Calculated properties

PBEsol gives tetragonal ordered Hf<sub>0.5</sub>Zr<sub>0.5</sub>GeO<sub>4</sub> (space group #119) a direction-averaged hole mass m<sub>h</sub> (harmonic mean) of 2.295 m₀.
PBE+D3 predicts that trigonal Hg1 Mg1 Te3 Zn1 (space group #156) has a direction-averaged hole mass m<sub>h</sub> (harmonic mean) of 0.128 m₀.
LDA predicts that orthorhombic ordered CdS<sub>0.75</sub>Te<sub>0.25</sub> (space group #25) (remark: doubtful) has a direction-averaged hole mass m<sub>h</sub> (harmonic mean) of 0.152 m₀.
PBEsol gives orthorhombic sodium triselenide (space group #36) a direction-averaged hole mass m<sub>h</sub> (harmonic mean) of 0.508 m₀.
r²SCAN predicts that a nanosheet of ordered MoTe<sub>0.25</sub>S<sub>0.75</sub>Se (remark: doubtful) has a direction-averaged hole mass m<sub>h</sub> (harmonic mean) of 0.610 m₀.
revPBE predicts that rhombohedral Li1 Mo1 Na1 O6 Ti1 (space group #146) has a direction-averaged hole mass m<sub>h</sub> (harmonic mean) of 2.600 m₀.
optB88-vdW predicts that Na4MoWO8 (space group F-43m) has a direction-averaged hole mass m<sub>h</sub> (harmonic mean) of 4.243 m₀.
RPBE predicts that hexagonal ordered Sn<sub>0.5</sub>Si<sub>0.5</sub>C (space group #186) has a direction-averaged hole mass m<sub>h</sub> (harmonic mean) of 0.477 m₀.
r²SCAN predicts that monoclinic Al2 Ga4 N5 P1 (space group #5) (remark: doubtful) has a direction-averaged hole mass m<sub>h</sub> (harmonic mean) of 0.435 m₀.
mBJ predicts that CsRbSr2Cl6 (space group Amm2) (remark: doubtful) has a direction-averaged hole mass m<sub>h</sub> (harmonic mean) of 3.073 m₀.
PBE+D3(BJ) gives monoclinic Bi1 Cl16 Nb2 Sb1 (space group #5) a direction-averaged hole mass m<sub>h</sub> (harmonic mean) of 1.926 m₀ and a ΔE<sub>mix</sub> vs. P2 BiNbCl<sub>8</sub> and P2 SbNbCl<sub>8</sub> of 0.054 meV/atom.
r²SCAN predicts that monoclinic Hf1 S6 Sn2 (space group #12) has a direction-averaged hole mass m<sub>h</sub> (harmonic mean) of 0.566 m₀.
PBE predicts that rhombohedral Li1 O6 Sb1 Sn1 Ti1 (space group #146) has a direction-averaged hole mass m<sub>h</sub> (harmonic mean) of 1.368 m₀, a C<sub>11</sub> of 158.0 GPa, a C<sub>12</sub> of 111.6 GPa, a C<sub>13</sub> of 43.62 GPa, a C<sub>33</sub> of 169.2 GPa and a C<sub>44</sub> of 36.04 GPa.
PBE+D3(BJ) predicts that rhombohedral S1 Se1 W1 (space group #160) has a direction-averaged hole mass m<sub>h</sub> (harmonic mean) of 0.697 m₀.
revPBE gives orthorhombic ordered ScTa<sub>0.5</sub>Nb<sub>0.5</sub>O<sub>4</sub> (space group #71) a direction-averaged hole mass m<sub>h</sub> (harmonic mean) of 2.262 m₀.
PBE gives rhombohedral ordered Cd<sub>0.2</sub>Zn<sub>0.8</sub>S (space group #160) a direction-averaged hole mass m<sub>h</sub> (harmonic mean) of 0.533 m₀.
PBE predicts that PbSbAsO6 (space group P312) has a direction-averaged hole mass m<sub>h</sub> (harmonic mean) of 0.676 m₀, a Voigt–Reuss–Hill shear modulus of 47.46 GPa, an aggregate Young's modulus Y (VRH) of 123.4 GPa, a largest normal-mode wavenumber at the simulation cell's Brillouin-zone center of 653.5 cm⁻¹, a ΔE<sub>mix</sub> vs. P-31m PbSb<sub>2</sub>O<sub>6</sub> and P-31m PbAs<sub>2</sub>O<sub>6</sub> of 12.95 meV/atom and a Poisson's ratio (Voigt–Reuss–Hill average) of 0.300.
PBE+D3 gives SnSiO4 (space group Pnc2) a direction-averaged hole mass m<sub>h</sub> (harmonic mean) of 1.904 m₀.
PBEsol gives monoclinic As1 Ir2 S2 Sb1 (space group #4) a direction-averaged hole mass m<sub>h</sub> (harmonic mean) of 0.471 m₀.
WC predicts that trigonal Cd2 Hg3 Pb1 S3 Se3 (space group #157) (remark: doubtful) has a direction-averaged hole mass m<sub>h</sub> (harmonic mean) of 0.228 m₀.
PBEsol predicts that monoclinic La1 Nb1 O8 Sc1 Ta1 (space group #5) (remark: doubtful) has a direction-averaged hole mass m<sub>h</sub> (harmonic mean) of 2.032 m₀.
r2SCAN+D3(BJ)-ATM predicts that a nanosheet of monoclinic ordered SnS<sub>1.5</sub>Se<sub>0.5</sub> (space group #8) (2 layers) (remark: doubtful) has a direction-averaged hole mass m<sub>h</sub> (harmonic mean) of 0.477 m₀.
r2SCAN+rVV10 gives a sheet of r-BN (space group R3m) (4 layers) a direction-averaged hole mass m<sub>h</sub> (harmonic mean) of 1.148 m₀.
PBE predicts that monoclinic ordered Sn<sub>0.25</sub>Ge<sub>0.5</sub>Si<sub>0.25</sub>O<sub>2</sub> (space group #6) has a direction-averaged hole mass m<sub>h</sub> (harmonic mean) of 1.558 m₀.
r2SCAN+rVV10 gives monoclinic Hf1 S10 Sn4 (space group #12) a direction-averaged hole mass m<sub>h</sub> (harmonic mean) of 0.539 m₀.
optB88-vdW predicts that SnCSi10 (space group C222) (remark: doubtful: the gap is so narrow that the bands may be inverted) has a direction-averaged hole mass m<sub>h</sub> (harmonic mean) of 0.319 m₀.
rSCAN gives Al4As3Sb (space group Pmm2) (remark: doubtful) a direction-averaged hole mass m<sub>h</sub> (harmonic mean) of 0.365 m₀.
PW91 predicts that trigonal Bi1 Br9 Cs3 Sb1 (space group #156) has a direction-averaged hole mass m<sub>h</sub> (harmonic mean) of 1.404 m₀.
optB88-vdW predicts that BaSc2B2O7 (space group R32) has a direction-averaged hole mass m<sub>h</sub> (harmonic mean) of 2.622 m₀.
r2SCAN+D3(BJ) gives In6Al4As8SbP (space group P1) a direction-averaged hole mass m<sub>h</sub> (harmonic mean) of 0.168 m₀.
PBE predicts that InGaAl2As2Sb2 (space group Fmm2) (remark: doubtful: the gap is so narrow that the bands may be inverted) has a direction-averaged hole mass m<sub>h</sub> (harmonic mean) of 0.061 m₀.
PBE gives rhombohedral O3 Sc4 Se3 (space group #155) a direction-averaged hole mass m<sub>h</sub> (harmonic mean) of 0.472 m₀, a Voigt–Reuss–Hill shear modulus of 39.42 GPa, an aggregate Young's modulus Y (VRH) of 104.8 GPa, a C<sub>11</sub> of 161.2 GPa, a C<sub>12</sub> of 90.35 GPa and a C<sub>13</sub> of 68.66 GPa.